Calculated properties

When TiIrGe (space group Pnma) is calculated with r²SCAN, the bulk modulus is 205 GPa.

When Sc6Sn2O (space group P-3m1) is calculated with r²SCAN, the shear modulus is 49 GPa and the Young's modulus is 124 GPa.